{"compound": "Al3CuTi2", "space_group": "R-3m, no. 166", "system": "+0.75% (11-20) biaxial strain", "method": "r²SCAN+D3(BJ)", "net magnetization [μB/atom]": 0.30}
{"compound": "mercuric fluoride", "space_group": "Pnma, no. 62", "system": "+1% [100] uniaxial strain", "method": "DFT (PBEsol)", "ΔE vs. the undeformed cell [meV per atom]": 0.227, "uniaxial stress σ (positive in tension) [GPa]": 0.546}
{"compound": "C2Hf3N2Zr", "space_group": "P4mm, no. 99", "method": "SCAN", "V/N [Å³/atom]": 12.0}
{"compound": "MgCd2BeSe4", "space_group": "Pm", "method": "DFT (PBEsol)", "calculated bandgap [eV]": 1.27}